Formula	System	Theory	Remark	Result
SiO2(101) (α-cristobalite, 4.9 single silanols/nm²)	band of the O-H stretch of hydrogen-bonded OH bonded to Si (one mode per cell) at the reacting site after the step O-H* + Hf(MeCp)2Me(OMe) → O-Hf(MeCp)2Me* + MeOH, cell covering 1.6 square nanometres	rev-vdW-DF2	the product may have lower forms	mean length of the stretching bonds 0.982 Å
Si(001)-2×1 surface without adsorbates	band of the Si-H stretch of SiH bonded to three Si (one mode per cell) at the reacting site after the step SnH4(g) → SnH3* + H* (at neighbouring atoms of two dimers in one row (bare Si and bare Ge)), cell covering 2.4 square nanometres	r²SCAN+rVV10	the product may have lower forms	mean length of the stretching bonds 1.490 Å; Cartesian force constant between the bond's two atoms (along the bond) 16.3 eV/Å²
clean α-Al2O3(0001) surface	band of the symmetric Si-C stretch of CH3 bonded to Si (mixed with the Al-O stretch of O bonded to three Al and Si; one mode per cell) at the reacting site after the step SiMe3(NMe2) → SiMe3* + NMe2*, cell covering 1.4 square nanometres	PBEsol	other bonds also changed, which the equation doesn't show; the product may have lower forms	mean length of the stretching bonds 1.865 Å
amorphous Si3N4 at surface coverages of 4.3 nm⁻² for NH2 and 4.3 nm⁻² for NH	band of the Si-N stretch of NH2 bonded to Si (2 modes per cell) at the reacting site after the step N-H* + Hf(NMe2)4 → N-Hf(NMe2)3* + HNMe2, cell covering 1.2 square nanometres	PBEsol	one small patch, and a learned potential made the glass; the product may have lower forms	mean length of the stretching bonds 1.733 Å